formula & space group & system & method & remark & result \\
\hline
VCr2O6 & P42/mnm & - & PBEsol & - & highest spin moment of any atom 2.124 μB \\
LiHg3 & P63/mmc & neutral Hg-on-Li antisite, 24-atom cell & r2SCAN & - & avg. 1NN radial relaxation around the defect (+ outward, − inward) 0.062 Å; greatest distance moved by any host atom 0.076 Å \\
ScAlP2(11-20) & P3m1 & slab thickness = 8.0 Å & PET-OMat-S (machine-learned potential) & - & surface energy 0.71 J/m² \\
Na5Li & P-3m1 & - & PBEsol & - & mass density 1.006 g/cc; average distance from each atom to its closest neighbor 3.451 Å; cell parameter a 5.744 Å; length of lattice vector c 7.045 Å; average nearest-neighbor distance around Li (CN = 8) 3.505 Å; average nearest-neighbor distance around Na (CN = 8) 3.522 Å \\
TiCrC2(11-20) & R-3m & slab thickness = 7.3 Å & PBEsol & doubtful & average distance from each atom to its closest neighbor 1.964 Å; height difference between the highest and lowest nuclei in the film 6.008 Å; minimum interatomic distance 1.850 Å \\
YNi2B2C(1 0 0) & I4/mmm & slab thickness = 7.1 Å & PBE & - & work function φ 4.10 eV \\
CoPtNiAl3 & C2/m & - & PBEsol & - & magnetic moment 0.08 μ_B/atom \\
Hg2ZnTe3(0 1 0) & Imm2 & slab thickness = 20.0 Å & PBEsol & - & ionization potential 4.93 eV \\
Ba2CaHfZr2O9 & Amm2 & - & r2SCAN & doubtful: it includes the strain energy of another functional's geometry & enthalpy of formation -3.60 eV atom⁻¹ \\
ordered In0.5Ga0.5S & R3m & isolated sheet, N = 2 layers & HSE06 & - & computed electronic band gap 2.38 eV \\
Y4NiPt3Sb4 & P-43m & - & PBE & doubtful: the gap is so narrow that the bands may be inverted & reciprocal of the direction-averaged inverse hole effective mass 0.120 m_e \\
TaAs2 & C2/m & (001) surface, 20.2 Å film & optB88-vdW & doubtful: it includes the strain energy of another functional's geometry & surface energy 1.92 J/m² \\
SrTaNO2(0 1 0) & Pmc2_1 & slab thickness = 23.0 Å & PBE & - & conduction band minimum below the vacuum level 4.15 eV \\
YInN2(1 1 0) & P4/mmm & slab thickness = 9.6 Å & PBE & - & work function φ 3.69 eV \\
MoSeTe & P-3m1 & - & rev-vdW-DF2 & - & reciprocal of the direction-averaged inverse hole effective mass 1.268 m_e \\
LiCaGaAs2(11-20) & P3m1 & slab thickness = 4.2 Å & PBEsol & - & computed electronic band gap 1.40 eV \\